{"formula": "CuAlSTe", "sg": "Cc", "case": "+2% biaxial strain in the (001) plane", "xc": "r²SCAN", "longest distance from Te to its first shell of neighbours [Å]": 2.626, "strain normal to the (001) plane [%]": -2.329}
{"formula": "Al2Te5", "sg": "Cmc21", "case": "+1% biaxial strain in the (001) plane", "xc": "HSE06+D3", "longest distance from Te to its first shell of neighbours [Å]": 3.006, "strain normal to the (001) plane [%]": -0.745}
{"formula": "Cu2HgGeSe2Te2", "sg": "Fmm2, #42", "case": "(010) plane strained biaxially by +0.8%", "xc": "r²SCAN", "longest distance from Te to its first shell of neighbours [Å]": 2.799, "strain normal to the (010) plane [%]": -0.583}
{"formula": "SnPtS2Te2", "sg": "P2/m, #10", "case": "uniaxial strain ε = -2.4% along [100]", "xc": "r2SCAN+D3(BJ)", "longest distance from Te to its first shell of neighbours [Å]": 2.850, "mean transverse strain [%]": 0.399}
{"formula": "BaAu2SiTe3Se", "sg": "P1, #1", "case": "uniaxial strain ε = -0.8% along [100]", "xc": "HSE", "longest distance from Te to its first shell of neighbours [Å]": 2.606, "mean transverse strain [%]": 0.238}
{"formula": "Te4Sb3AsCl4", "sg": "Cm, #8", "case": "(001) plane strained biaxially by -1%", "xc": "rVV10", "longest distance from Te to its first shell of neighbours [Å]": 3.073, "strain normal to the (001) plane [%]": 1.008}
{"formula": "Na2CaHfTe4", "sg": "P2/m, #10", "case": "(001) plane strained biaxially by -1.6%", "xc": "HSE", "longest distance from Te to its first shell of neighbours [Å]": 3.318, "strain normal to the (001) plane [%]": 1.196}
{"formula": "vulcanite CuTe", "case": "(001) plane strained biaxially by +4.5%", "xc": "r2SCAN+D3(BJ)", "longest distance from Te to its first shell of neighbours [Å]": 2.648, "strain normal to the (001) plane [%]": -5.401}